Computed values

YSe/3C-SiC(001) stack by r2SCAN meta-GGA => interface energy 1.64 J/m²
hexagonal GaN(11$\bar{2}$0)/cubic C(100) interface by r2SCAN+rVV10 with dielectric-dependent hybrid r2SCAN band edges (remark: this method missed its lab check) => conduction offset (film less substrate) -3.51 eV; vs measured: C on GaN: Schottky barrier for electrons 1.24 eV (graphene contact)
Ag(111) coating on Sr-terminated SrMoO$_{3}$(001) by r2SCAN+rVV10 => work of separation 1.13 J/m², work of adhesion (at most twice the metal's surface energy) 1.13 J/m², contact angle 95 degrees
Tl(0001) coating on Ti-terminated PbTiO$_{3}$(100) by r2SCAN+rVV10 => spacing 2.71 Å